## Mo2SeTe3 (Pm)
rVV10 results
lowest zone-centre optic mode frequency (negative when imaginary): 93.15 cm^-1

## orthorhombic Ga₅P₃Sb₂ (Imm2, #44)
PET-OMat-S (machine-learned potential) results
lowest zone-centre optic mode frequency (negative when imaginary): 48.71 cm^-1